First-principles data

N_O near the SiO2/Al0.25Ga0.75N polar-face interfaces, within amorphous SiO2, 1.3 Å from interface 1 (Al0.25Ga0.75N (0001), metal face, against SiO2), site bound to 1 Ga + 2 Si by TASK (remark: one site in one model; the same calculation in HSE06 missed its lab check) -> transition level above valence band of Al0.25Ga0.75N (0/-1) 1.12 eV
interfacial N dangling bond backed by two Si and one Ga, with F added, in Si3N4 on the polar faces of Al0.25Ga0.75N, within amorphous Si3N4, 1.1 Å from interface 1 (Al0.25Ga0.75N (0001), metal face, against Si3N4) by HSE06 (remark: one site in one model; one charge is only metastable; the glass itself may hold the carrier; a lower structure may be missing; the passivant also bonds to other atoms; the carrier is trapped on other atoms nearby; this method missed its lab check) -> transition level above valence band of Al0.25Ga0.75N (+2/+1) 0.51 eV